Simulation summary

r²SCAN predicts that Ag2CuMgF6 (P2_1/c) has a mean electron mass of 15.00 electron masses.
r²SCAN predicts that V3PdPt4 (Pmmm) has a largest spin moment within a sphere of 1.69 μB.
r²SCAN gives Y4RuIn (F-43m) a plasma frequency of 1.33 eV, a rms Fermi velocity of 1.57 ×10⁵ m/s and a resistivity times mean free path of 46.4 ×10⁻¹⁶ Ω m².
r²SCAN gives Li3Cu4F12 (Im-3) a mean Bader basin volume (Li) of 3.3 Å³, a mean Bader basin volume (Cu) of 8.1 Å³ and a mean Bader basin volume (F) of 13.1 Å³.
r²SCAN predicts that La3IrPt (C2/m) has a states at the Fermi level per eV per atom of its element (La 5d) of 0.69, a states at the Fermi level per eV per atom of its element (La 4f) of 0.072, a states at the Fermi level per eV per atom of its element (Ir 5d) of 0.11 and a states at the Fermi level per eV per atom of its element (Pt 5d) of 0.084.
r²SCAN predicts that Pd5CuAg2 (I4/mmm) has an absorption of a small sphere in water (400 to 700 nm) of 22 μm²/μm³ and an absorption of a small sphere in water (700 to 1350 nm) of 4.5 μm²/μm³.
r²SCAN gives Ca3Cu9Al2 (Immm) a resistivity times mean free path along worst axis of 33.1 ×10⁻¹⁶ Ω m².
r²SCAN predicts that the 119Sn Mössbauer resonance in AgInSn3 (C2/m) has a mean isomer shift against CaSnO3 or SnO2 of 2.71 mm/s.